Compound & Symmetry & Case & Functional & Remark & Surface energy γ [J m-2] \\
\hline
L1₁-ordered PtCu & - & (01$\bar{1}$5) surface plane & DFT-r2SCAN & - & 2.0 \\
orthorhombic KTlTe & Pnma, no. 62 & (201) surface plane & r²SCAN+rVV10 & - & 0.3 \\
monoclinic Cd$_{2}$NiO$_{4}$ & C2/m, no. 12 & (31$\bar{1}$) surface plane, non-spin-polarized & r²SCAN+U & may be polar & 1.3 \\
tetragonal TaAs$_{4}$O$_{8}$F & P4mm, no. 99 & (101) surface plane & DFT-r2SCAN & may be polar & 0.4 \\
cubic ScZrRu$_{2}$ & Fm$\bar{3}$m, no. 225 & (111) surface plane & DFT-r2SCAN & - & 2.5 \\
hexagonal GdFeNi$_{4}$ & P6/mmm, no. 191 & (30$\bar{3}$1) surface plane & DFT-r2SCAN & - & 2.0 \\
YPd2B2C & I4/mmm & (213) surface & DFT-r2SCAN & - & 1.6 \\
hexagonal chromium diboride & P6$_{3}$/mmc, no. 194 & (11$\bar{2}$1) surface plane, non-spin-polarized & DFT-r2SCAN & - & 3.0 \\
tetragonal Sc$_{3}$C$_{4}$ & I4/m, no. 87 & (100) surface plane & DFT-r2SCAN & - & 1.8 \\
tetragonal Y$_{2}$BC$_{2}$ & I4/mmm, no. 139 & (001) surface plane & DFT-PBEsol & - & 1.8 \\
tetragonal Hf$_{2}$NiPdGe$_{2}$ & P$\bar{4}$m2, no. 115 & (110) surface plane, non-spin-polarized & DFT-r2SCAN & - & 2.0 \\
tetragonal ScGeTe & P4/nmm, no. 129 & (001) surface plane & DFT-r2SCAN & - & 0.2 \\
AgBr2 & P4/nmm & (112) surface & r²SCAN+rVV10 & - & 0.2 \\
tetragonal CuGaSi$_{2}$As$_{4}$ & I$\bar{4}$, no. 82 & (110) surface plane & DFT-r2SCAN & may be polar & 0.8 \\
trigonal Cr$_{2}$B$_{5}$ & P$\bar{3}$m1, no. 164 & (01$\bar{1}$3) surface plane & DFT-r2SCAN & - & 2.5 \\
orthorhombic Cu$_{2}$In$_{6}$O$_{5}$Br$_{5}$ & Cmcm, no. 63 & (010) surface plane & DFT-r2SCAN & - & 0.0 \\
MoTc2Si & P4/mmm & (102) surface & DFT-PBEsol & - & 2.7 \\
Cu2Be3Te4 & P-4m2 & (100) surface & r²SCAN+rVV10 & may be polar & 0.5 \\
TiFeIrAl & F-43m & (100) surface, no spin & DFT-r2SCAN & may be polar & 3.4 \\
rhombohedral lead scandium antimonate & R3, no. 146 & (01$\bar{1}$2) surface plane & DFT-r2SCAN & - & 1.0 \\
cubic Re$_{3}$Ni & Pm$\bar{3}$m, no. 221 & (221) surface plane, non-spin-polarized & DFT-r2SCAN & - & 3.1 \\
trigonal magnesium orthosilicate & P$\bar{3}$m1, no. 164 & (11$\bar{2}$1) surface plane & DFT-r2SCAN & may be polar & 1.6 \\
orthorhombic LaWB$_{4}$ & Pbam, no. 55 & (010) surface plane & DFT-r2SCAN & - & 2.1 \\
orthorhombic indium nitride & Pbam, no. 55 & (110) surface plane & DFT-r2SCAN & - & 1.5 \\